Simulation summary

According to GGA-PBE, PbZrO3 in Pm-3m (on the lattice of PbTiO3) has a shear modulus (Hill average) of 111.6 GPa, a Young's modulus (Hill average) of 297.8 GPa, an elastic constant C11 of 571.1 GPa, an elastic constant C12 of 163.0 GPa and an elastic constant C44 of 72.73 GPa. Experimentally, unstrained PbZrO3 (cubic perovskite, Pm-3m) has a C11 of 212.3 GPa (single crystal, paraelectric phase, about 151 K above the antiferroelectric transition, Brillouin light scattering) and a C44 of 62.6 GPa (single crystal, paraelectric phase, close to the antiferroelectric transition temperature, Brillouin light scattering).
According to PET-OMat-S (machine-learned potential), InAuSb2 in P3m1, no. 156 has a shear modulus (Hill average) of 6.70 GPa, a Young's modulus (Hill average) of 19.10 GPa, an elastic constant C11 of 49.93 GPa, an elastic constant C12 of 38.36 GPa, an elastic constant C13 of 36.08 GPa and an elastic constant C33 of 69.59 GPa.